Relaxed structures from a DFT study of Bi on Ga's site in GaAl3P4 (P-43m)

They can include metastable forms and reference structures, such as a clean host or a free molecule. Learned potentials proposed many of the starting structures, and made any amorphous part.

A periodic cell (Al18BiGa5P24, charge +2), relaxed in r2SCAN:
48
Lattice="-5.4726 -5.4726 5.4726 -5.4726 5.4726 5.4726 -5.4726 0 -10.9453" pbc="T T T"
P -6.822 1.357 -6.842
Al -8.143 -2.681 -5.506
Ga -5.46 -0.006 -5.465
Al -8.149 2.692 -5.423
P -6.829 -1.351 -4.091
P -9.573 1.361 -4.108
P -9.446 -3.985 -3.984
Al -13.623 0.048 -2.791
Al -2.8 -0.046 -2.797
Al -10.97 -2.679 -2.68
Al -8.201 0.007 -2.731
Al -10.891 2.691 -2.685
Al -5.474 2.732 -2.732
P -6.828 -4.086 -1.361
P -9.558 -1.354 -1.359
P -4.123 -1.365 -1.371
P -12.301 1.354 -1.353
P -6.845 1.379 -1.375
P -9.57 4.109 -1.36
Al -8.208 -2.738 -0.002
Ga -10.915 0.001 0.016
Ga -5.5 0 -0.025
Al -8.207 2.728 -0.003
P -4.115 1.352 1.346
P -9.588 -4.087 1.356
P -12.291 -1.363 1.364
P -6.857 -1.353 1.353
P -9.571 1.379 1.369
P -6.843 4.109 1.354
P -1.5 -1.494 1.498
Al -5.446 -2.68 2.674
Al -8.214 0.008 2.725
Al -10.941 2.731 2.726
Al -5.522 2.69 2.678
Al -13.615 -0.044 2.79
Al -2.792 0.049 2.786
P -6.972 -3.984 3.975
P -9.586 -1.352 4.085
P -4.117 -1.376 4.116
P -6.842 1.362 4.101
Al -8.266 2.691 5.418
Al -8.272 -2.682 5.502
Ga -10.955 -0.006 5.457
Ga -5.471 0.017 5.468
Bi -5.472 5.466 5.467
P -6.825 -1.375 6.822
P -9.593 1.357 6.837
P -9.44 -1.496 9.441

A periodic cell (Al18BiGa5P24), relaxed in r2SCAN with forces of up to 0.14 eV/Å left:
48
Lattice="-5.4726 -5.4726 5.4726 -5.4726 5.4726 5.4726 -5.4726 0 -10.9453" pbc="T T T"
P -6.826 1.321 -6.871
Al -8.166 -2.691 -5.485
Ga -5.457 -0.011 -5.508
Al -8.164 2.668 -5.473
P -6.815 -1.341 -4.115
P -9.583 1.356 -4.114
P -9.404 -3.925 -3.926
Al -13.644 -0.007 -2.769
Al -8.218 -0.008 -2.751
Al -2.796 -0.005 -2.801
Al -10.962 -2.691 -2.696
Al -5.486 -2.742 -2.744
Al -10.938 2.666 -2.685
Al -5.476 2.729 -2.746
P -4.105 -1.385 -1.392
P -9.59 -1.336 -1.351
P -6.852 1.368 -1.399
P -9.568 4.081 -1.377
P -6.833 -4.092 -1.34
P -12.318 1.328 -1.332
Ga -5.486 -0.008 -0.062
Al -8.218 -2.72 -0.01
Ga -10.953 -0.013 0.043
Al -8.217 2.71 -0.006
P -9.605 -4.093 1.317
P -6.847 -1.333 1.33
P -4.115 1.331 1.314
P -12.332 -1.389 1.376
P -9.586 1.366 1.38
P -6.865 4.084 1.362
Al -5.477 -2.687 2.675
Al -8.217 -0.006 2.732
Al -5.494 2.67 2.671
Al -13.642 -0.011 2.781
Al -2.795 -0.009 2.754
P -7.042 -3.911 3.9
P -3.936 3.892 3.917
P -4.135 -1.375 4.117
P -9.622 -1.338 4.096
P -6.853 1.36 4.096
Al -8.272 -2.687 5.465
Ga -10.983 -0.01 5.486
Ga -5.484 0 5.464
Al -8.278 2.666 5.457
Bi -5.495 5.459 5.465
P -6.832 -1.375 6.811
P -9.615 1.321 6.853
P -7.034 3.879 7.025

A periodic cell (Al18BiGa5P24, charge -2), relaxed in r2SCAN with forces of up to 0.12 eV/Å left:
48
Lattice="-5.4726 -5.4726 5.4726 -5.4726 5.4726 5.4726 -5.4726 0 -10.9453" pbc="T T T"
P -6.796 1.353 -6.848
Al -8.152 -2.617 -5.498
Ga -10.944 -0.002 -5.47
Ga -5.415 0.021 -5.484
Al -8.182 2.726 -5.472
Bi -10.599 5.052 -5.103
P -6.784 -1.302 -4.113
P -9.575 1.367 -4.111
P -9.363 -3.764 -3.901
Al -8.215 0.001 -2.753
Al -5.478 -2.72 -2.734
Al -10.956 -2.622 -2.684
Al -2.706 0.088 -2.726
Al -10.936 2.733 -2.721
P -6.836 -4.085 -1.351
P -4.088 -1.351 -1.413
P -6.841 1.389 -1.387
P -9.566 4.114 -1.375
P -9.576 -1.297 -1.316
P -12.304 1.36 -1.326
Ga -5.454 0.011 -0.055
Al -8.192 -2.702 0.003
Al -8.213 2.742 -0.004
Ga -10.954 0.015 0.057
P -6.827 -1.312 1.342
P -4.101 1.368 1.292
P -9.554 -4.066 1.36
P -12.321 -1.36 1.385
P -9.575 1.394 1.388
P -6.874 4.114 1.367
P -1.699 -1.642 1.629
Al -5.495 2.69 2.644
Al -10.93 -2.718 2.735
Al -5.512 -2.699 2.728
Al -13.7 0.029 2.719
Al -8.207 0.02 2.737
Al -2.796 0.047 2.766
P -6.861 -4.007 4.068
P -9.599 -1.322 4.105
P -4.132 -1.326 4.109
P -6.845 1.39 4.102
Al -8.204 -2.7 5.418
Al -8.305 2.687 5.448
Ga -10.982 0.014 5.49
P -6.833 -1.332 6.817
P -9.638 1.351 6.847
Al -8.168 0.043 8.161
P -9.328 -1.627 9.264

A periodic cell (Al18BiGa5P24, charge -1, atomic moments summing to 0.3 μB), relaxed in r2SCAN:
48
Lattice="-5.4726 -5.4726 5.4726 -5.4726 5.4726 5.4726 -5.4726 0 -10.9453" pbc="T T T"
P -6.81 1.32 -6.871
Al -8.17 -2.676 -5.474
Ga -5.443 -0.005 -5.505
Al -8.151 2.668 -5.477
P -6.808 -1.332 -4.114
P -9.583 1.363 -4.114
P -9.427 -3.907 -3.954
Al -8.22 -0.003 -2.753
Al -2.773 0.023 -2.779
Al -10.95 -2.681 -2.7
Al -5.48 -2.739 -2.743
Al -10.944 2.667 -2.676
Al -5.483 2.734 -2.748
P -4.094 -1.377 -1.395
P -6.855 1.376 -1.397
P -9.566 4.088 -1.389
P -6.84 -4.083 -1.348
P -9.59 -1.328 -1.348
P -12.327 1.327 -1.321
Ga -5.482 -0.007 -0.067
Al -8.22 -2.721 -0.01
Ga -10.957 -0.007 0.045
Al -8.219 2.717 -0.009
P -9.6 -4.084 1.33
P -6.849 -1.327 1.324
P -4.111 1.327 1.304
P -12.341 -1.377 1.377
P -9.584 1.373 1.379
P -6.869 4.089 1.37
Al -5.487 -2.677 2.677
Al -8.215 -0.002 2.735
Al -5.492 2.67 2.663
Al -13.664 0.024 2.759
Al -2.803 -0.007 2.767
P -7.015 -3.899 3.928
P -3.877 3.841 3.857
P -4.14 -1.367 4.121
P -9.626 -1.333 4.095
P -6.851 1.362 4.1
Al -8.268 -2.676 5.456
Ga -10.994 -0.006 5.482
Ga -5.48 -0.012 5.466
Al -8.287 2.667 5.461
Bi -5.496 5.278 5.462
P -6.827 -1.368 6.808
P -9.63 1.317 6.851
P -7.097 3.831 7.085
Al -8.165 -0.006 8.163

A periodic cell (Al18BiGa5P24, charge +1, atomic moments summing to 0.5 μB), relaxed in r2SCAN with forces of up to 0.12 eV/Å left:
48
Lattice="-5.4726 -5.4726 5.4726 -5.4726 5.4726 5.4726 -5.4726 0 -10.9453" pbc="T T T"
P -6.808 1.349 -6.861
P -9.586 -1.364 -6.826
Al -8.14 -2.672 -5.495
Ga -10.935 0.02 -5.478
Ga -5.439 0.005 -5.489
Al -8.138 2.689 -5.45
P -6.803 -1.331 -4.107
P -9.563 1.372 -4.109
P -9.41 -3.939 -3.954
P -12.468 3.931 -3.942
Al -13.619 0.028 -2.782
Al -2.782 -0.013 -2.798
Al -10.95 -2.669 -2.686
Al -5.464 -2.729 -2.745
Al -8.193 0.009 -2.741
Al -10.907 2.686 -2.684
P -14.875 -1.538 -1.536
P -4.098 -1.365 -1.383
P -9.561 -1.328 -1.352
P -6.835 1.386 -1.388
P -9.557 4.101 -1.373
P -6.813 -4.08 -1.349
P -12.3 1.348 -1.339
Al -8.198 -2.717 -0.009
Bi -16.406 -0.008 -0.005
Ga -10.921 0.006 0.036
Ga -5.477 0.005 -0.045
Al -8.198 2.729 -0.005
P -9.581 -4.078 1.336
P -6.838 -1.332 1.341
P -4.104 1.351 1.331
P -12.304 -1.362 1.376
P -9.564 1.385 1.377
P -6.841 4.105 1.36
Al -10.934 -2.731 2.732
Al -5.449 -2.673 2.675
Al -8.203 0.011 2.729
Al -5.494 2.69 2.675
Al -13.617 -0.011 2.789
Al -2.781 0.03 2.769
P -6.989 -3.939 3.942
P -9.592 -1.333 4.092
P -6.834 1.372 4.099
Al -8.259 2.689 5.438
Al -8.26 -2.675 5.483
Ga -10.955 0.002 5.476
P -6.813 -1.366 6.813
P -9.589 1.35 6.846

A periodic cell (Al18BiGa5P24, charge -1, atomic moments summing to 0.3 μB), relaxed in r2SCAN with forces of up to 0.13 eV/Å left:
48
Lattice="-5.4726 -5.4726 5.4726 -5.4726 5.4726 5.4726 -5.4726 0 -10.9453" pbc="T T T"
P -6.843 1.372 -6.855
Al -8.231 -2.647 -5.459
Ga -5.486 0.039 -5.498
Al -8.17 2.716 -5.454
P -6.859 -1.291 -4.108
P -9.618 1.417 -4.104
P -9.53 -3.921 -4.002
Al -2.813 0.084 -2.766
Al -5.519 -2.682 -2.735
Al -10.986 -2.648 -2.708
Al -8.254 0.053 -2.743
Al -10.971 2.713 -2.652
P -6.896 -4.024 -1.351
P -9.63 -1.282 -1.352
P -4.13 -1.321 -1.382
P -6.892 1.433 -1.388
P -9.593 4.136 -1.369
P -12.363 1.381 -1.306
Ga -5.513 0.056 -0.062
Al -8.268 -2.664 -0.003
Ga -10.993 0.04 0.049
Al -8.245 2.777 0.013
P -9.649 -4.034 1.336
P -6.889 -1.258 1.318
P -4.145 1.383 1.317
P -12.372 -1.32 1.394
P -9.623 1.427 1.384
P -6.897 4.154 1.392
P -1.638 -1.582 1.636
Al -10.991 -2.679 2.738
Al -5.525 -2.598 2.677
Al -8.249 0.056 2.745
Al -5.511 2.738 2.685
Al -13.72 0.081 2.755
Al -2.832 0.053 2.78
P -7.104 -3.768 3.894
P -9.673 -1.258 4.106
P -4.176 -1.307 4.128
P -6.883 1.424 4.107
Bi -5.647 5.316 5.316
Al -8.321 -2.595 5.474
Ga -5.521 0.049 5.47
Ga -11.044 0.06 5.487
Al -8.31 2.731 5.48
P -6.864 -1.307 6.817
P -9.67 1.382 6.863
Al -8.198 0.057 8.173
P -9.344 -1.589 9.344

A periodic cell (Al36BiGa11P48, charge +2), relaxed in r2SCAN:
96
Lattice="5.4726 10.9453 5.4726 5.4726 5.4726 -10.9453 -5.4726 10.9453 -5.4726" pbc="T T T"
Al 0.048 13.626 -13.621
P 1.373 15.045 -12.294
Al 2.675 8.271 -10.902
Ga 0.006 10.957 -10.94
Al -2.727 13.696 -10.94
Al 2.749 13.671 -10.93
Ga 0.006 16.424 -10.93
Al 2.732 19.152 -10.933
P 4.103 9.589 -9.573
P 1.372 12.316 -9.571
P 4.105 15.048 -9.574
P -1.362 15.053 -9.576
P 1.371 17.789 -9.568
P 4.103 20.522 -9.578
Al -2.679 10.987 -8.261
Al 2.684 5.515 -8.151
Al 0.005 8.224 -8.199
Al 2.73 10.952 -8.197
Al 0.014 13.693 -8.212
Al 5.462 13.669 -8.216
Al 2.737 16.413 -8.21
Al 5.458 19.153 -8.207
Al 2.733 21.879 -8.212
Al 5.434 8.267 -8.145
P 6.823 20.539 -6.854
P 4.101 6.846 -6.826
P 1.369 9.581 -6.835
P 6.85 9.593 -6.822
P -1.354 12.318 -6.844
P 4.098 12.319 -6.841
P 6.825 15.047 -6.844
P 1.374 15.052 -6.842
P 4.098 17.789 -6.844
P 1.366 20.524 -6.843
P 4.085 23.253 -6.834
Ga 0.005 5.484 -5.466
Al 2.733 8.221 -5.458
Ga 5.455 10.949 -5.468
Ga 0.015 10.951 -5.466
Al 8.146 13.621 -5.515
Al -2.672 13.74 -5.512
Al 2.735 13.683 -5.474
Ga 0.004 16.421 -5.491
Ga 5.457 16.42 -5.474
Al 2.736 19.159 -5.484
Al -2.675 8.153 -5.424
P 1.374 6.844 -4.1
P -1.348 9.573 -4.1
P 4.104 9.58 -4.099
P 1.377 12.317 -4.102
P 6.825 12.304 -4.087
P -1.349 15.066 -4.095
P 4.102 15.052 -4.106
P 1.385 17.776 -4.121
P 6.829 17.789 -4.102
P 4.118 20.517 -4.119
P -3.958 12.443 -3.959
P 9.455 14.922 -3.982
Al 0.041 2.799 -2.797
Al -0.042 19.094 -2.8
Al -2.726 5.474 -2.726
Al 2.749 5.479 -2.743
Al 0.015 8.198 -2.723
Al 5.471 8.211 -2.737
Al -2.669 10.892 -2.669
Al 2.735 10.941 -2.735
Al 0.012 13.679 -2.741
Al 5.461 13.687 -2.736
Al 2.733 16.406 -2.739
P 1.491 20.393 -1.49
P 1.372 4.116 -1.37
P -1.367 6.841 -1.366
P 4.104 6.846 -1.375
P 1.371 9.575 -1.368
P -1.355 12.332 -1.355
P 4.101 12.316 -1.375
P 1.368 15.049 -1.37
P 6.827 15.045 -1.355
P -1.371 17.779 -1.371
P 4.111 17.78 -1.388
Bi -0.001 0.027 -0.001
Ga 0.002 5.481 0.003
Al 2.729 8.197 -0.011
Ga -0.001 10.929 -0.001
Ga 5.471 10.948 -0.015
Al 2.738 13.681 -0.014
Ga -0.001 16.404 -0.001
P 4.091 15.067 1.349
P 1.369 6.842 1.368
P 4.101 9.575 1.353
P 1.352 12.333 1.352
P 6.843 12.316 1.358
P 1.37 17.775 1.37
Al 2.728 5.471 2.728
Al 2.668 10.896 2.669
P 3.954 12.452 3.956

A periodic cell (Al36BiGa11P48), relaxed in r2SCAN:
96
Lattice="5.4726 10.9453 5.4726 5.4726 5.4726 -10.9453 -5.4726 10.9453 -5.4726" pbc="T T T"
P 1.369 15.05 -12.319
P 4.126 17.793 -12.289
Al 2.696 8.257 -10.941
Al 2.734 13.678 -10.946
Ga -0.005 16.412 -10.946
Al 2.734 19.156 -10.937
Bi 5.48 27.314 -10.935
P 4.105 9.586 -9.579
P 1.372 12.31 -9.582
P -1.369 15.041 -9.576
P 4.106 15.039 -9.582
P 1.368 17.781 -9.58
P 4.106 20.526 -9.578
Al -2.677 10.946 -8.268
Al 5.466 8.267 -8.159
Al 2.732 10.943 -8.208
Al 0.004 13.668 -8.217
Al 5.469 13.67 -8.208
Al 2.74 16.407 -8.221
Al -0.003 19.145 -8.212
Al 5.469 19.149 -8.215
Al 2.731 21.876 -8.201
Al 5.467 24.572 -8.152
P 1.38 15.03 -6.865
P 4.104 17.779 -6.854
P 6.824 20.54 -6.858
P 4.103 6.842 -6.849
P 1.369 9.568 -6.843
P 6.841 9.609 -6.805
P -1.373 12.316 -6.843
P 4.098 12.308 -6.842
P 6.839 15.042 -6.844
P 1.361 20.511 -6.84
P 4.094 23.225 -6.808
Ga -0.002 5.465 -5.465
Al 2.729 8.194 -5.471
Ga 0.002 10.941 -5.477
Al 8.14 13.618 -5.469
Al -2.685 13.739 -5.48
Al 2.734 13.671 -5.476
Ga 0.028 16.407 -5.506
Ga 5.472 16.415 -5.475
Al 2.747 19.151 -5.483
Ga 5.48 21.882 -5.474
Al 2.734 24.618 -5.469
Ga 5.441 10.935 -5.446
P 1.365 6.838 -4.1
P -1.372 9.578 -4.106
P 4.082 9.557 -4.096
P 1.366 12.308 -4.103
P 6.8 12.277 -4.082
P 4.106 15.038 -4.113
P -1.331 15.082 -4.106
P 1.388 17.753 -4.147
P 6.848 17.785 -4.109
P 4.137 20.509 -4.133
P -3.926 12.515 -3.927
P 9.35 14.84 -3.89
Al 0.006 2.784 -2.777
Al 0.003 19.092 -2.803
Al 2.738 5.47 -2.74
Al -0.002 8.205 -2.739
Al -2.693 10.946 -2.694
Al 2.726 10.934 -2.733
Al 0.006 13.682 -2.738
Al 5.463 13.678 -2.726
Al -2.734 16.417 -2.735
Al 2.743 16.404 -2.745
Al 8.147 16.417 -2.678
Al 5.476 19.146 -2.74
P 1.581 20.317 -1.592
P 1.368 4.112 -1.369
P -1.378 6.847 -1.377
P 4.106 6.835 -1.376
P 1.364 9.566 -1.368
P 4.092 12.306 -1.371
P 1.367 15.054 -1.37
P -1.371 17.796 -1.37
P 4.137 17.752 -1.382
P 6.812 15.036 -1.333
Ga -0.003 5.484 -0.004
Al 2.738 8.198 -0.006
Ga 0.001 10.934 0
Ga 5.47 10.941 -0.002
Al 2.732 13.679 -0.007
Ga 0.001 16.423 0
Al 2.794 19.1 -0.006
P 1.348 12.313 1.343
P 1.372 6.841 1.37
P 4.101 9.568 1.365
P 6.837 12.31 1.375
P 4.089 15.067 1.351
P 1.37 17.798 1.369
Al 2.693 10.932 2.692
Al 2.734 16.416 2.733
P 3.935 12.486 3.934

A periodic cell (Al36BiGa11P48, charge -1, atomic moments summing to 0.3 μB), relaxed in r2SCAN:
96
Lattice="5.4726 10.9453 5.4726 5.4726 5.4726 -10.9453 -5.4726 10.9453 -5.4726" pbc="T T T"
P 1.516 17.982 -14.9
Al -0.001 13.626 -13.62
P 4.093 12.324 -12.323
P 1.368 15.056 -12.321
P 4.116 17.795 -12.299
Al 2.704 8.258 -10.942
Al 2.733 13.686 -10.945
Ga -0.001 16.409 -10.939
Al 2.734 19.161 -10.938
Bi 5.48 27.198 -10.93
P 4.101 9.596 -9.576
P 1.372 12.312 -9.584
P -1.371 15.043 -9.574
P 4.106 15.043 -9.579
P 1.37 17.788 -9.578
P 4.102 20.526 -9.574
Al 5.466 8.266 -8.169
Al 2.732 10.949 -8.206
Al 0.004 13.667 -8.217
Al 5.476 13.678 -8.206
Al 2.74 16.41 -8.221
Al -0.003 19.146 -8.21
Al 5.471 19.153 -8.213
Al 2.729 21.876 -8.2
P 1.382 15.029 -6.869
P 4.103 17.781 -6.854
P 6.826 20.541 -6.854
P 4.104 6.841 -6.846
P 1.372 9.57 -6.843
P 6.835 9.606 -6.807
P -1.374 12.315 -6.841
P 4.103 12.312 -6.84
P 6.848 15.048 -6.842
P 1.361 20.512 -6.841
P 4.094 23.222 -6.801
Al -2.676 8.155 -5.476
Al 2.728 8.194 -5.469
Ga 0.006 10.939 -5.473
Al 8.141 13.617 -5.465
Al -2.697 13.738 -5.477
Al 2.735 13.673 -5.475
Ga 0.032 16.397 -5.504
Ga 5.473 16.41 -5.476
Al 2.745 19.152 -5.482
Ga 5.481 21.875 -5.474
Al 2.732 24.618 -5.466
Ga 5.441 10.926 -5.44
P 1.388 17.749 -4.151
P 1.36 6.842 -4.1
P -1.376 9.584 -4.107
P 4.077 9.556 -4.092
P 1.368 12.314 -4.1
P 6.793 12.275 -4.081
P 4.105 15.04 -4.112
P -1.335 15.078 -4.109
P 6.851 17.783 -4.11
P 4.141 20.507 -4.134
P 9.324 14.811 -3.854
Al 0.007 2.786 -2.771
Al 0.004 19.092 -2.803
Al 2.799 21.888 -2.799
Al 2.738 5.477 -2.741
Al -0.003 8.213 -2.74
Al 2.725 10.936 -2.732
Al -2.713 10.956 -2.713
Al 0.005 13.686 -2.737
Al 5.462 13.68 -2.726
Al -2.733 16.408 -2.732
Al 2.743 16.404 -2.745
Al 8.144 16.415 -2.671
Al 5.48 19.145 -2.741
P 1.61 20.29 -1.617
P 1.371 4.123 -1.371
P 4.106 6.836 -1.369
P 1.364 9.571 -1.368
P 4.091 12.309 -1.369
P 1.371 15.054 -1.372
P -1.37 17.792 -1.368
P 4.143 17.751 -1.382
P 6.809 15.035 -1.329
Ga -0.001 5.486 -0.001
Al 2.739 8.205 0
Ga -0.001 10.942 0
Ga 5.469 10.937 -0.001
Al 2.733 13.683 -0.002
Ga 0.003 16.413 0.003
Ga 5.47 16.406 0.008
P 1.376 6.843 1.375
P 4.101 9.574 1.372
P 1.352 12.316 1.35
P 6.836 12.31 1.376
P 4.093 15.068 1.353
P 1.368 17.796 1.367
Al 2.71 10.948 2.708
Al 2.733 16.413 2.732
P 3.958 12.494 3.953

A periodic cell (Al36BiGa11P48, charge +1, atomic moments summing to 0.5 μB), relaxed in r2SCAN:
96
Lattice="5.4726 10.9453 5.4726 5.4726 5.4726 -10.9453 -5.4726 10.9453 -5.4726" pbc="T T T"
Al 0.018 13.627 -13.621
P 1.365 15.052 -12.308
P 4.1 23.266 -12.316
Al 2.682 8.27 -10.926
Ga 0.003 10.948 -10.948
Al 2.739 13.68 -10.939
Ga -0.005 16.422 -10.938
Al 2.731 19.155 -10.934
P 4.105 9.583 -9.578
P 1.37 12.313 -9.58
P -1.371 15.051 -9.576
P 4.103 15.051 -9.58
P 1.366 17.785 -9.574
P 4.101 20.528 -9.578
Al -2.675 10.964 -8.268
Al 0.005 8.214 -8.207
Al 2.734 10.95 -8.207
Al 0.006 13.682 -8.219
Al 5.461 13.676 -8.212
Al 2.735 16.413 -8.214
Al 5.462 19.153 -8.215
Al 2.728 21.881 -8.207
Al 2.675 5.491 -8.147
Al 5.451 8.272 -8.149
P 1.373 15.04 -6.854
P 4.102 17.786 -6.85
P 6.819 20.543 -6.859
P 4.098 6.846 -6.842
P 1.371 9.578 -6.844
P 6.845 9.607 -6.81
P -1.369 12.32 -6.847
P 4.098 12.315 -6.842
P 6.831 15.049 -6.843
P 1.362 20.52 -6.841
P 4.084 23.242 -6.82
Al 2.736 2.74 -5.465
Ga -0.002 5.475 -5.468
Al -2.676 8.156 -5.454
Al 2.727 8.209 -5.466
Ga 0.006 10.948 -5.478
Ga 5.446 10.946 -5.454
Al 8.142 13.625 -5.491
Al -2.677 13.744 -5.494
Al 2.734 13.681 -5.475
Ga 0.019 16.419 -5.498
Ga 5.465 16.422 -5.472
Al 2.74 19.156 -5.487
P 1.365 6.84 -4.102
P -1.363 9.579 -4.106
P 4.09 9.567 -4.099
P 1.369 12.314 -4.108
P 6.811 12.297 -4.086
P 4.104 15.048 -4.11
P -1.338 15.08 -4.101
P 1.386 17.77 -4.133
P 6.844 17.789 -4.104
P 4.13 20.512 -4.13
P -3.94 12.488 -3.939
P 9.399 14.883 -3.932
Al 0.019 2.797 -2.79
Al -0.02 19.097 -2.802
Al -2.735 5.477 -2.733
Al 2.739 5.477 -2.739
Al 0.006 8.207 -2.733
Al 5.469 8.207 -2.738
Al -2.684 10.921 -2.683
Al 2.73 10.941 -2.738
Al 0.011 13.683 -2.74
Al 5.458 13.683 -2.731
Al 2.737 16.408 -2.744
P 1.538 20.355 -1.545
P 1.367 4.111 -1.368
P -1.373 6.849 -1.373
P 4.103 6.843 -1.374
P 1.366 9.578 -1.368
P -1.355 12.329 -1.355
P 4.093 12.313 -1.372
P 1.368 15.055 -1.37
P 4.124 17.768 -1.386
P 6.815 15.039 -1.342
Ga -0.001 5.485 0
Al 2.733 8.203 -0.01
Ga -0.004 10.94 -0.003
Ga 5.472 10.951 -0.009
Al 2.731 13.68 -0.009
Ga -0.002 16.416 -0.001
Bi -0.001 21.886 0
P 1.349 12.32 1.35
P 4.085 15.071 1.348
P 1.369 6.847 1.37
P 4.103 9.577 1.358
P 6.84 12.316 1.373
P 1.368 17.793 1.367
Al 2.732 5.475 2.732
Al 2.681 10.916 2.682
P 3.936 12.483 3.936

A periodic cell (Al18BiGa5P24, charge +2), relaxed in HSE06 with forces of up to 0.11 eV/Å left:
48
Lattice="-5.4726 -5.4726 5.4726 -5.4726 5.4726 5.4726 -5.4726 0 -10.9453" pbc="T T T"
P -6.827 1.36 -6.848
Al -8.148 -2.681 -5.506
Ga -5.459 -0.004 -5.47
Al -8.151 2.691 -5.425
P -6.827 -1.354 -4.096
P -9.574 1.364 -4.108
P -9.46 -3.997 -3.997
Al -13.627 0.048 -2.785
Al -2.793 -0.042 -2.797
Al -10.969 -2.68 -2.682
Al -8.2 0.006 -2.736
Al -10.896 2.69 -2.687
Al -5.473 2.731 -2.734
P -6.833 -4.089 -1.363
P -9.56 -1.352 -1.362
P -4.113 -1.367 -1.376
P -12.305 1.356 -1.351
P -6.846 1.378 -1.378
P -9.571 4.102 -1.364
Al -8.208 -2.735 -0.003
Ga -10.919 -0.001 0.019
Ga -5.495 -0.001 -0.027
Al -8.207 2.726 -0.002
P -4.111 1.356 1.345
P -9.583 -4.09 1.357
P -12.301 -1.366 1.37
P -6.856 -1.352 1.355
P -9.57 1.378 1.372
P -6.843 4.104 1.357
P -1.483 -1.48 1.479
Al -5.448 -2.68 2.675
Al -8.215 0.007 2.729
Al -10.942 2.731 2.728
Al -5.52 2.689 2.681
Al -13.622 -0.042 2.79
Al -2.788 0.048 2.778
P -6.956 -3.996 3.992
P -9.588 -1.354 4.089
P -4.113 -1.375 4.109
P -6.841 1.365 4.104
Al -8.264 2.692 5.421
Al -8.268 -2.68 5.501
Ga -10.956 -0.003 5.46
Ga -5.47 0.012 5.468
P -6.829 -1.373 6.829
P -9.589 1.36 6.842
P -9.457 -1.482 9.458
Bi -10.942 -0.002 10.94

A periodic cell (Al18BiGa5P24, charge +1, net moment 1 μB), relaxed in HSE06:
48
Lattice="-5.4726 -5.4726 5.4726 -5.4726 5.4726 5.4726 -5.4726 0 -10.9453" pbc="T T T"
P -6.809 1.353 -6.856
P -9.582 -1.366 -6.831
Al -8.143 -2.674 -5.491
Ga -5.445 0.001 -5.484
Al -8.146 2.691 -5.454
P -12.287 -1.363 -4.124
P -6.81 -1.338 -4.099
P -9.569 1.373 -4.113
P -9.411 -3.947 -3.954
P -12.46 3.946 -3.952
Al -13.621 0.031 -2.78
Al -2.783 -0.014 -2.8
Al -10.948 -2.674 -2.689
Al -8.198 0.015 -2.743
Al -10.907 2.691 -2.685
P -6.82 -4.078 -1.352
P -4.094 -1.366 -1.381
P -9.558 -1.336 -1.356
P -6.835 1.382 -1.385
P -9.556 4.106 -1.371
P -12.3 1.353 -1.341
Al -8.2 -2.717 -0.004
Bi -16.41 0.001 -0.004
Ga -10.92 0.005 0.028
Ga -5.473 0.005 -0.04
Al -8.198 2.731 -0.007
P -9.583 -4.079 1.339
P -6.839 -1.332 1.344
P -4.092 1.352 1.329
P -12.3 -1.368 1.366
P -9.562 1.384 1.374
P -6.84 4.105 1.359
Al -10.938 -2.731 2.734
Al -5.453 -2.674 2.678
Al -8.202 0.013 2.732
Al -10.933 2.741 2.729
Al -5.49 2.688 2.673
Al -13.613 -0.016 2.784
Al -2.777 0.03 2.772
P -6.986 -3.949 3.945
P -9.59 -1.339 4.09
P -6.833 1.375 4.1
Al -8.257 2.689 5.444
Al -8.252 -2.673 5.48
Ga -10.955 0.004 5.47
Ga -5.463 0.014 5.464
P -9.593 1.35 6.849
P -9.414 -1.525 9.413

A periodic cell (Al18BiGa5P24), relaxed in HSE06:
48
Lattice="-5.4726 -5.4726 5.4726 -5.4726 5.4726 5.4726 -5.4726 0 -10.9453" pbc="T T T"
P -6.826 1.321 -6.871
Al -8.166 -2.691 -5.485
Ga -5.457 -0.011 -5.508
Al -8.164 2.668 -5.473
P -6.815 -1.341 -4.115
P -9.583 1.356 -4.114
P -9.404 -3.925 -3.926
Al -13.644 -0.007 -2.769
Al -8.218 -0.008 -2.751
Al -2.796 -0.005 -2.801
Al -10.962 -2.691 -2.696
Al -5.486 -2.742 -2.744
Al -10.938 2.666 -2.685
Al -5.476 2.729 -2.746
P -4.105 -1.385 -1.392
P -9.59 -1.336 -1.351
P -6.852 1.368 -1.399
P -9.568 4.081 -1.377
P -6.833 -4.092 -1.34
P -12.318 1.328 -1.332
Ga -5.486 -0.008 -0.062
Al -8.218 -2.72 -0.01
Ga -10.953 -0.013 0.043
Al -8.217 2.71 -0.006
P -9.605 -4.093 1.317
P -6.847 -1.333 1.33
P -4.115 1.331 1.314
P -12.332 -1.389 1.376
P -9.586 1.366 1.38
P -6.865 4.084 1.362
Al -5.477 -2.687 2.675
Al -8.217 -0.006 2.732
Al -5.494 2.67 2.671
Al -13.642 -0.011 2.781
Al -2.795 -0.009 2.754
P -7.042 -3.911 3.9
P -3.936 3.892 3.917
P -4.135 -1.375 4.117
P -9.622 -1.338 4.096
P -6.853 1.36 4.096
Al -8.272 -2.687 5.465
Ga -10.983 -0.01 5.486
Ga -5.484 0 5.464
Al -8.278 2.666 5.457
Bi -5.495 5.459 5.465
P -6.832 -1.375 6.811
P -9.615 1.321 6.853
P -7.034 3.879 7.025
